Computed values

When TiMoCu4 in F-43m is calculated with PET-OMat-S (machine-learned potential), the Voigt–Reuss–Hill shear modulus is 54.98 GPa, the Hill Young's modulus E_H is 147.3 GPa, the second-order elastic constant C11 is 240.0 GPa, the second-order elastic constant C12 is 109.6 GPa, the second-order elastic constant C44 is 49.05 GPa and the Poisson's ratio (Hill) is 0.340.
When HgCdS2 in P3m1 (on the lattice of HgZnS2) is calculated with PET-OMat-S (machine-learned potential), the Voigt–Reuss–Hill shear modulus is 9.19 GPa, the Hill Young's modulus E_H is 26.65 GPa, the second-order elastic constant C11 is 95.94 GPa, the second-order elastic constant C12 is 80.63 GPa, the second-order elastic constant C13 is 81.55 GPa and the second-order elastic constant C33 is 124.7 GPa.
We ran PET-OMat-S (machine-learned potential) on Ta2W3 in C2/m and found that its Voigt–Reuss–Hill shear modulus is 85.35 GPa, its Hill Young's modulus E_H is 229.7 GPa, its Poisson's ratio (Hill) is 0.346, its polycrystalline longitudinal elastic wave velocity v_l is 4.487 km s⁻¹, its polycrystalline transverse sound velocity is 2.179 km s⁻¹ and its θ_D from elastic constants is 284.2 K. As measured, Ta0.40W0.60 (alloy, A2 (bcc), Im-3m) has a Debye temperature of 317 K (calorimetric, low-temperature limit). As measured, Ta0.4W0.6 (alloy, Im-3m) has a Young's modulus of 290 GPa (polycrystal, powder metallurgy, read from smoothed curve).
We ran EAM (force field) on MoNi2Al in Fm-3m and found that its Voigt–Reuss–Hill shear modulus is 41.47 GPa, its Hill Young's modulus E_H is 112.1 GPa, its second-order elastic constant C11 is 151.8 GPa, its second-order elastic constant C12 is 113.8 GPa, its second-order elastic constant C44 is 69.32 GPa and its Poisson's ratio (Hill) is 0.352.